amorphous SiO2 surface with an OH density of 4.1 nm⁻², reaction O-H* + SiH2(NHtBu)2 → O-SiH2(NHtBu)* + tBuNH2 (first ligand exchange), 1.45 nm² cell | RPBE//r2SCAN+rVV10 (remark: not checked against measurements; one patch of a glass that a learned potential made) | adsorption energy before reaction (negative if bound) 0.27 eV | reaction energy (from the separated reactants to the separated products) -0.69 eV | reaction energy (from the separated reactants to the separated products, at the best site found) -0.79 eV | reaction energy (from the separated reactants to the adsorbed products, before desorption) -0.30 eV | desorption energy of the gaseous product -0.38 eV